Calculated properties

- Hg₃SO₄ (space group C2, monoclinic): the Bethe-Salpeter equation (on r2SCAN's bands) binding energy of the lowest singlet exciton by the Bethe-Salpeter equation 0.487 eV, height of the first bright exciton above the lowest singlet 0.000 meV, total oscillator strength of the first bright exciton 9.15 per nm³, best-polarised oscillator strength of the first bright exciton 27.5 per nm³, height of the lowest singlet exciton above the lowest triplet 368.0 meV
- Al₂Si₂O₅(OH)₄ (space group P1, triclinic), gap: G0W0: the Bethe-Salpeter equation (on r2SCAN's bands) binding energy of the lowest singlet exciton by the Bethe-Salpeter equation 0.911 eV, height of the first bright exciton above the lowest singlet 0.000 meV, separation of the lowest singlet from the first that isn't dark 0.000 meV, total oscillator strength of the first bright exciton 0.20 per nm³, best-polarised oscillator strength of the first bright exciton 0.6 per nm³, height of the lowest singlet exciton above the lowest triplet 114.7 meV
- ThNCl (space group P4/nmm, tetragonal): the Bethe-Salpeter equation (on r2SCAN's bands) binding energy of the lowest singlet exciton by the Bethe-Salpeter equation 0.299 eV, height of the lowest singlet exciton above the lowest triplet 21.0 meV
- KNbO₂F₂ (space group P2₁/m, monoclinic), gap: G0W0: the Bethe-Salpeter equation (on r2SCAN's bands) binding energy of the lowest singlet exciton by the Bethe-Salpeter equation 2.044 eV, height of the first bright exciton above the lowest singlet 567 meV, total oscillator strength of the first bright exciton 2.89 per nm³, best-polarised oscillator strength of the first bright exciton 8.7 per nm³, height of the lowest singlet exciton above the lowest triplet 175.4 meV
- Si₃P₂S₇ (space group C2, monoclinic): the Bethe-Salpeter equation (on r2SCAN's bands) binding energy of the lowest singlet exciton by the Bethe-Salpeter equation 0.775 eV, height of the lowest singlet exciton above the lowest triplet 371.5 meV
- CsMgH₃ (space group P6₃/mmc, hexagonal): the Bethe-Salpeter equation (on r2SCAN's bands) binding energy of the lowest singlet exciton by the Bethe-Salpeter equation 1.063 eV, height of the first bright exciton above the lowest singlet 929 meV, height of the lowest singlet exciton above the lowest triplet 277.5 meV
- CsAsO₂ (space group Cc, monoclinic), gap: G0W0: the Bethe-Salpeter equation (on r2SCAN's bands) binding energy of the lowest singlet exciton by the Bethe-Salpeter equation 1.252 eV, height of the first bright exciton above the lowest singlet 0.000 meV, total oscillator strength of the first bright exciton 2.43 per nm³, best-polarised oscillator strength of the first bright exciton 7.3 per nm³, height of the lowest singlet exciton above the lowest triplet 513.8 meV
- Si(CN₂)₂ (space group Pn3̄m, cubic): the Bethe-Salpeter equation (on r2SCAN's bands) binding energy of the lowest singlet exciton by the Bethe-Salpeter equation 2.242 eV, separation of the first bright exciton from the lowest singlet 815 meV, height of the lowest singlet exciton above the lowest triplet 383.8 meV